transition-state theory on optB88-vdW//r²SCAN+rVV10 predicts that tetraisopropoxohafnium adsorbed on a full inhibitor layer of aniline (bound by aniline → C6H6N* + ½ H2; 2.0 per nm²) on bare W(110) (1.48 nm² cell, gas at 10 Pa) (remark: not checked against measurements; with estimated vibrations) has a log10 of the equilibrium site occupancy (fraction of sites) by the intact molecule at 250 °C, neglecting reactions of 0.0. transition-state theory on rev-vdW-DF2//r²SCAN+rVV10 gives HfCl4 adsorbed on a full inhibitor layer of HCOOH (bound by HCOOH + NH2* → CHO2* + NH3; 4.3 per nm²) on amorphous Si3N4 with 4.3 NH2 and 4.3 NH per nm² (1.16 nm² cell, gas at 10 Pa) (remark: not checked against measurements; one patch of a glass that a learned potential made; the slab has a lower form; with estimated vibrations) a log10 of the equilibrium site occupancy (fraction of sites) by the intact molecule at 250 °C, neglecting reactions of -0.2. transition-state theory on r²SCAN+rVV10 predicts that tetrakis(dimethylamido)hafnium adsorbed on a full inhibitor layer of butyl(dimethylamino)dimethylsilane (bound by SiMe2(nBu)(NMe2) + H* → SiC6H15* + C2H7N; 2.1 per nm²) on a-SiO$_{2}$ (4.1 OH/nm²) (A = 1.45 nm², P = 10 Pa) (remark: not checked against measurements; one patch of a glass that a learned potential made; the slab has a lower form; with estimated vibrations) has a log10 of the equilibrium site occupancy (fraction of sites) by the intact molecule at 250 °C, neglecting reactions of -8.1. transition-state theory on ωB97M-V//r²SCAN+rVV10 predicts that bis(cyclopentadienyl)dimethylhafnium adsorbed on a full inhibitor layer of butanethiol (bound by BuSH + OH* → C4H9S* + H2O; 3.3 per nm²), less one molecule per cell, on amorphous HfO2 with 6.7 OH per nm² (1.19 nm² cell, gas at 10 Pa) (remark: not checked against measurements; one patch of a glass that a learned potential made; with estimated vibrations) has a log10 of the equilibrium site occupancy (fraction of sites) by the intact molecule at 250 °C, neglecting reactions of -5.7. transition-state theory on rev-vdW-DF2//r²SCAN+rVV10 predicts that tricarbonyl(trimethylenemethane)ruthenium adsorbed on a full inhibitor layer of acetic acid (bound by AcOH → C2H3O* + O* + ½ H2; 3.9 per nm²), less one molecule per cell, on bare Mo(110) (1.54 nm² cell, gas at 10 Pa) (remark: not checked against measurements; it binds more strongly between the inhibitors; rates may be too high at low temperature; with estimated vibrations) has a log10 of the equilibrium site occupancy (fraction of sites) by the intact molecule at 250 °C, neglecting reactions of -9.7. transition-state theory on r²SCAN+rVV10 gives RuO4 adsorbed on a full inhibitor layer of ethanol (bound by EtOH → C2H5O* + ½ H2; 5.7 per nm²), less one molecule per cell, on clean Ru(0001) (A = 1.57 nm², P = 10 Pa) (remark: not checked against measurements; the adsorbed precursor is ionized, so this holds only at about one per cell; with estimated vibrations) a log10 of the equilibrium site occupancy (fraction of sites) by the intact molecule at 250 °C, neglecting reactions of -1.3. transition-state theory on HSE06-D3(BJ)//r²SCAN+rVV10 gives bis(cyclopentadienyl)dihydridomolybdenum adsorbed on a full inhibitor layer of bis(dimethylamino)dimethylsilane (bound by SiMe2(NMe2)2 + H* → SiC4H12N* + C2H7N; 1.8 per nm²), less one molecule per cell, on a-Al$_{2}$O$_{3}$ (7.2 OH/nm²) (A = 1.11 nm², P = 10 Pa) (remark: not checked against measurements; one patch of a glass that a learned potential made; the slab has a lower form; with estimated vibrations) a log10 of the equilibrium site occupancy (fraction of sites) by the intact molecule at 250 °C, neglecting reactions of -1.9. transition-state theory on rev-vdW-DF2//r²SCAN+rVV10 predicts that RuO4 adsorbed on a full inhibitor layer of pyrrole (bound by pyrrole → C4H4N* + ½ H2; 4.0 per nm²), less one molecule per cell, on clean Cu(111) (A = 1.48 nm², P = 10 Pa) (remark: not checked against measurements; with estimated vibrations) has a log10 of the equilibrium site occupancy (fraction of sites) by the intact molecule at 250 °C, neglecting reactions of 0.0.